First-principles data

Pb₂ZrTiO₆ [P4mm]; r2SCAN; effective mass of electrons: 0.96 m_e
Mg₄Bi₂BrCl [P2/m]; r2SCAN (remark: doubtful: the cells may differ in a second way, such as a distortion that only some of them made, so their differences needn't come from the stated change); effective mass of electrons: 0.10 m_e
Sc₂BiAlO₆ [P6̄m2]; LDA (remark: doubtful); effective mass of electrons: 1.81 m_e
CdS [P6₃mc]; PBE; effective mass of electrons: 0.12 m_e [measured: CdS (phase not stated): electron mass 0.2 m_e (isotropic)]
W2Se3S [Cm], -1.5% biaxial strain in the (100) plane; r2SCAN+rVV10 (remark: doubtful); effective mass of electrons: 0.49 m_e
PbAl2ZrO6 [P4/mmm]; LDA; effective mass of electrons: 0.69 m_e
ScIn₃O₆ [P3̄m1]; LDA; effective mass of electrons: 0.22 m_e
Cd3Mg4O7 [Imm2], -0.5% uniaxial strain along [010]; PBEsol; effective mass of electrons: 0.24 m_e